Computed values

With PET-OMat-S (machine-learned potential), we obtain for YNiAs in P6_3/mmc, hexagonal a volume of 18.3 Å³/atom.